DFT results

Within r²SCAN, the (100) face of monoclinic zinc metasilicate pyroxene (terminated by half a plane of Zn, with 2 O beneath, from the bulk band edges) is found to have an electron affinity of 2.3 eV.